## Ca₂Ir₃Ga₅ (Ibam, orthorhombic)
DFT (r2SCAN) results
remark: metallic, and in good metals electrons carry most of the heat
Pugh's ductility index (B/G): 2.52
compressional wave velocity: 4.45 km s⁻¹
shear wave velocity: 2.27 km s⁻¹
average elastic wave velocity vm: 2.54 km s⁻¹
Debye temperature: 288 K
theoretical minimum κL: 0.73 W/m-K

## C₁₂H₁₁Br₂CuN₃ (P2₁, monoclinic)
r2SCAN+rVV10 results
Pugh's ductility index (B/G): 2.65
compressional wave velocity: 2.88 km s⁻¹
shear wave velocity: 1.44 km s⁻¹
average elastic wave velocity vm: 1.62 km s⁻¹
Debye temperature: 217 K
theoretical minimum κL: 0.65 W/m-K